First-principles data

* LiNb13O33 (space group C2/m): r²SCAN average O 1s screening shift 1.21 eV
* Be2Ge3O8 (space group Pmn2_1): r²SCAN mass per unit volume 5.41 g/cc, formation energy ΔEcp relative to the most competing phases 57 meV atom⁻¹, atomisation energy per atom 5.35 eV per atom